Computed values

We ran RPBE+D4 on the coincidence interface of NiAl(110) with two sheets of graphene (matched at 9:20 surface cells, rotated by 30°, graphene strained by 0.8% and -1.2%) (remark: not checked against measurements; an idealized interface; its dispersion energy is unsure) and found that its energy per unit area to cleave the NiAl just behind its interfacial layer is 4.36 J m⁻².
We ran PBEsol on the coincidence interface of NiAl(110) with bcc Ta(110) (2:3 coincidence cell, rotation angle 0°, Ta strained by 0.1% and 0.1%) (remark: not checked against measurements; an idealized interface) and found that its energy per unit area to cleave the NiAl just behind its interfacial layer is 3.60 J m⁻².